Calculated properties

With ωB97M-V with measured sublimation enthalpies, we obtain for the reaction of Mo(PF3)6(g) with 2 O3(g) to give Mo(s) and 6 POF3(g) (remark: this method missed its lab check) a reaction enthalpy at 298 K of -18.87 eV. Calculations on the reaction Rh(EtCp)(cod)(g) + 9/4 CH3OH(g) → Rh(s) + 15/2 C2H4(g) + 9/4 CO(g) (cod: 1,5-cyclooctadiene) with ωB97M-V with measured sublimation enthalpies (remark: this method missed its lab check) yield a reaction enthalpy at 298 K of 4.40 eV. With CCSD(T) with measured sublimation enthalpies, we obtain for the reaction Ru(C6H6)(tmm)(g) + H2(g) → Ru(s) + C6H6(g) + 2 C2H4(g) (tmm: trimethylenemethane) a reaction enthalpy at 298 K of -0.99 eV. With CCSD(T) with measured sublimation enthalpies, we obtain for the reaction Ir(C2H4)2Cp(g) + 9 (CH3)2NNH2(g) → Ir(s) + 9 CH3NCH2(g) + 9 HCN(g) + 31/2 H2(g) a reaction enthalpy at 298 K of 9.82 eV.